Computed values

Q: What does r²SCAN give for a Ga atom (bonded to 4 O; 3.44 Å from the defect) at interstitial H (charge -1; as a hydroxyl; nearest metals In at 2.5 Å, In at 2.7 Å, Ga at 2.9 Å, In at 3.0 Å and Ga at 3.0 Å) in amorphous InGaZnO4 of low density (5.53 g/cm³) (remark: such values missed their lab check; a learned potential made the glass; it may ionize in a larger cell; metals trap two of the electrons, and in HSE06 such forms are almost never as stable as charge +1; the sign means little, as η is near 1)?
A: The ⁷¹Ga quadrupolar coupling constant C_Q is 22.4 MHz and the quadrupolar asymmetry parameter η$_{Q}$ is 1.